Calculated properties

crystal & symmetry & case & functional & remark & result \\
\hline
O6 Si2 Zr1 & C2/c, #15 & Nb dopant on a Zr site & r2SCAN with HSE06 band edges & - & E$_{ZPL}$ (hole capture, initial charge 0) 4.19 eV; relaxation energy for hole capture in charge state 0 0.96 eV; avg. phonon energy (h⁺ capture at q = 0) 102 meV; Huang–Rhys factor (lower bound) for hole capture in the 0 charge state 9.4; classical nonradiative hole-trapping barrier (defect charge 0 before capture) 2.73 eV; E$_{em}$ (radiative h⁺ capture, initial charge 0) 3.23 eV \\
a-Sb–Se (38 at.% Sb and 62 at.% Se) & - & - & r²SCAN & - & static relative permittivity ε$_{r}$ 22.031 \\
intermetallic TiIrPt$_{2}$ & P4/mmm, #123 & - & r²SCAN & - & electric field gradient (EFG) V$_{zz}$ at iridium nuclei -5.99 ×10²¹ V/m²; Ir quadrupolar asymmetry parameter η$_{Q}$ 0.00 \\
intermetallic NiRh$_{4}$Pt$_{5}$ & Pmmm, #47 & - & r²SCAN & - & electric field gradient (EFG) V$_{zz}$ at nickel nuclei -2.26 ×10²¹ V/m²; Ni quadrupolar asymmetry parameter η$_{Q}$ 0.81; abs(C$_{Q}$) for Ni 8.86 MHz \\
intermetallic Co$_{3}$Zn$_{4}$ & I4/mmm, #139 & - & r2SCAN + spin-orbit coupling & - & magnetic anisotropy energy density 0.11 MJ/m³; magnetocrystalline anisotropy energy 0.019 meV per magnetic atom; anisotropy field 0.40 T; dimensionless magnetic hardness (κ) 0.54; theoretical maximum energy product 91 kJ/m³ \\
intermetallic Ca$_{2}$Au$_{2}$Ga$_{3}$ & C2/m, #12 & - & r²SCAN & - & abs(C$_{Q}$) for Au 122 MHz; highest Au NQR frequency 63.7 MHz \\
SrLaAu & Cmcm & 197Au Mössbauer spectrum & r²SCAN & - & electric quadrupole splitting at the gold nucleus -1.67 mm/s; electric field gradient (EFG) V$_{zz}$ at gold nuclei -15.3 ×10²¹ V/m²; Au quadrupolar asymmetry parameter η$_{Q}$ 0.42 \\
Ruddlesden–Popper NaNdTiO$_{4}$ & P4/nmm, #129 & - & GW (G0W0@r2SCAN) & 4f levels left out & calculated E$_{g}$^dir 4.74 eV \\
silver mercury indium sulfide (AgHg$_{2}$InS$_{4}$) & I$\bar{4}$2m, #121 & - & GW (G0W0@HSE06) & - & calculated bandgap 1.24 eV \\
Bi2 Ge2 Te5 & R3m, #160 & p-type transport & HSE06 + spin-orbit coupling & - & max. power factor/τ (T = 300 K) 3.2 ×10¹⁰ W/(m K² s); max. power factor/τ (T = 600 K) 2.4 ×10¹⁰ W/(m K² s); max. power factor/τ (T = 900 K) 4.3 ×10¹⁰ W/(m K² s) \\
calcium iron nitride (Ca$_{2}$FeN$_{2}$) & C2/m, #12 & iron 2p core state, reference: LaFePO, in space group 129 & r²SCAN & - & binding energy with respect to the top of the valence band 707.98 eV; XPS binding energy shift 1.18 eV; final-state contribution to the CLS 0.57 eV \\
magnesium gold aluminum selenide (Mg$_{2}$AuAlSe$_{4}$) & I$\bar{4}$2m, #121 & - & r2SCAN+rVV10 & - & electric field gradient (EFG) V$_{zz}$ at gold nuclei 7.85 ×10²¹ V/m²; Au quadrupolar asymmetry parameter η$_{Q}$ 0.00 \\
intermetallic Sr$_{3}$Ag$_{2}$Au$_{4}$ & C2/m, #12 & - & r²SCAN & - & elastic stiffness C55 24.3 GPa; elastic stiffness C15 -9.0 GPa; elastic stiffness C35 -11.6 GPa \\
NaBa3RuIrO9 & P63mc & - & r2SCAN + spin-orbit coupling & - & Ru orbital magnetic moment (spin quantization axis along c) -0.007 μ_B; Ir orbital magnetic moment (spin quantization axis along c) -0.010 μ_B; orbital magnetic moment of ruthenium with spins along the a axis -0.010 μ_B; orbital magnetic moment of iridium with spins along the a axis -0.007 μ_B \\
scheelite-type NaTcO4 & I41/a & at 300 K & r²SCAN & - & heat-capacity-weighted relative anharmonic linewidth (% of phonon frequency) 5.6 \\
As2 O12 S3 & P2$_{1}$/c, #14 & - & r2SCAN+rVV10 and r2SCAN & - & Fröhlich coupling constant α for electrons 6.59; Fröhlich polaron coupling constant for holes 8.34 \\
titanium manganese phosphide (TiMnP) & Pnma, #62 & - & r2SCAN + spin-orbit coupling & - & magnetic anisotropy energy density 0.033 MJ/m³; magnetocrystalline anisotropy energy 0.0079 meV per magnetic atom; anisotropy field 0.13 T; dimensionless magnetic hardness (κ) 0.33; theoretical maximum energy product 51 kJ/m³ \\
magnesium copper arsenide (MgCuAs) & P4/nmm, #129 & interstitial H atom & HSE06 & - & acceptor ionization energy (0/−) 0.00 eV; (0/−) CTL below the CBM 0.23 eV \\
scandium iridium silicide (ScIr$_{2}$Si) & Cmcm, #63 & - & r²SCAN & - & abs(C$_{Q}$) for Ir 274 MHz; highest Ir NQR frequency 148 MHz \\
Ti2NiRh & P4/mmm & - & r²SCAN & - & shear modulus μ 51.2 GPa; modulus of elasticity in tension 141 GPa; universal elastic anisotropy (A$_{U}$) 0.22 \\
Cu1 La3 S7 Si1 & P6$_{3}$, #173 & vanadium dopant on a Cu site & DD-RSH-CAM & further charges may be stable & (2+/+) CTL above the VBM 1.05 eV \\
Mo–Ta–W metallic glass (43 at.% Mo, 35 at.% Ta and 22 at.% W) & - & - & r²SCAN & a learned potential made the glass & modulus of elasticity in tension 144.027 GPa \\
I1 N1 Pu1 & P4/nmm, #129 & - & r2SCAN+rVV10 & - & absolute difference between majority- and minority-spin VBM energies 1.13 eV; spin splitting between the conduction band edges 1.28 eV \\
barium silver silicide (Ba$_{2}$AgSi) & R3m, #160 & - & r2SCAN+rVV10 & - & heat of formation -0.35 eV per atom \\